Computed values

Ca2HgGa (space group #26), (0 1 1) surface plane by r²SCAN (remark: on the second side of (011), with the saddle 0.04 eV below the gas) -> barrier to splitting gaseous NH3 in r2SCAN 0.00 eV
Zr3Pt2N2 (space group P63/mmc) by r²SCAN -> volume 15.1 Å³/atom
KSr2ScCu2Zn2 (space group P-6m2) by r2SCAN+rVV10 -> mean surface energy of the equilibrium shape 0.50 J/m², share of the equilibrium shape on its main form of face 52 %, flatness of the equilibrium shape 2.7, elongation of the equilibrium shape 1, sphericity of the equilibrium shape 0.80, formation energy of a 5 nm particle -0.026 eV per atom
AuHf2Ti9O24 (space group #3) by HSE -> theoretical band gap 2.20 eV
LaMgGe (space group #129), (1 1 2) surface plane by r²SCAN -> work function 3.21 eV
ThAsI (space group #62) by r2SCAN+rVV10 -> shear modulus 23 GPa, Young's modulus 60 GPa
MgO (space group #194), (21-30) surface plane by r²SCAN -> surface energy 1.85 J/m2; vs experiment: MgO (Fm-3m): mean surface energy = 1 J/m² (298 K)
Ta2O5 (space group #12) by HSE -> theoretical band gap 3.88 eV; vs experiment: Ta2O5 (phase not stated): band gap = 4.0 eV (n-type)